Q: What does DFT-r2SCAN give for a (110) film of ScZrPtPd (roughly 9 Å in thickness, outermost Pd sites occupied by Ni)?
A: The calculated VBM–CBM gap is 0.00 eV.

Task: estimate the PBEsol+DMFT result for the (001) surface of ZrFe4Si2 [P42/mnm] (3.7 Å film).
Answer: max. long-lived d moment (PM state) 2.117 Bohr magnetons and max. d-shell μ_inst 2.534 Bohr magnetons

Q: What does WC give for Al2SiSe [I-42d, #122]?
A: The volume per atom is 23.8 Å³/atom.

Task: estimate the CHGNet 0.3.0 (machine-learned potential) result for a (010) slab of iron(II) diphosphate (Fe2P2O7) [P21/c, #14] (14.7 Å slab).
Answer: γ_surf 0.30 J m⁻²

Q: What does DFT-HSE06 give for a neutral Ti vacancy defect (next to 4 Ti and 12 Zn) in ZrTi3Zn8 [P3m1, #156] (relative to the pure elements, supercell of 36 atoms) (remark: doubtful: it includes the strain energy of another functional's geometry)?
A: The E_f is 2.45 eV.

Task: estimate the HISS result for Tl3In2I5 [C2/m, #12].
Answer: calculated lowest direct bandgap 2.411 eV

Q: What does r²SCAN+D4 give for a substitutional Te impurity at the I site (3-fold site) in Cs2Li3I5 [C2/m, #12] (with 6.67% tellurium)?
A: The total spin magnetic moment of the cell is 1 Bohr magnetons and the maximum local spin moment is 0.515 Bohr magnetons.

Q: What does rVV10 give for a neutral Te vacancy defect (site 3 of 4) in InBi4Te7 [P-3m1, #164] (relative to the pure elements, supercell of 36 atoms)?
A: The E_f is 1.62 eV.

Task: estimate the LAK result for ZnAlAsSe [R3m, #160] (remark: doubtful: it includes the strain energy of another functional's geometry).
Answer: formation energy per atom -0.74 eV/atom

Q: What does MACE-MPA-0 (machine-learned potential) give for a neutral O vacancy defect in Ti9In3O2 [P-3m1, #164] (relative to the pure elements, supercell of 28 atoms)?
A: The E_f is 5.62 eV.

Q: What does DFT-HSE06 give for a neutral Mg vacancy defect (7-fold site) in Mg8Pd2Sn3 [Cmmm, #65] (26-atom supercell)?
A: The density of electronic states g(E) within roughly 0.4 eV on either side of the Fermi level is 0.283 states/eV per atom.

Task: estimate the r²SCAN+D3(BJ) result for W2ReS6 [Cm, #8].
Answer: volume per atom 17.9 Å³/atom

Task: estimate the MACE-MPA-0 (machine-learned potential) result for a substitutional Ta impurity at the Ti site in Ti2MoGe6 [C222, #21] (on 1 of 8 sublattice sites).
Answer: substitution energy 0.66 eV

Task: estimate the DFT-PBEsol result for a substitutional W impurity at the Hg site in zinc-blende mercury(II) selenide (on 1 of 16 sublattice sites).
Answer: substitution energy 2.49 eV

Task: estimate the r²SCAN-L result for As substituting for Si (next to 3 Co and 6 Zr) in ZrCoSi [P21/m] (1 in 12) (remark: doubtful: the average over energy may be far from the value at the Fermi level itself, and can even change the other way).
Answer: density of electronic states g(E) within roughly 0.4 eV on either side of the Fermi level 0.709 states/eV per atom

Task: estimate the DFT-HSE06 result for the (110) surface of CaScSe2 [P4/mmm] (8.4 Å film).
Answer: density of electronic states g(E) within roughly 0.2 eV on either side of the Fermi level 0.260 states/eV per atom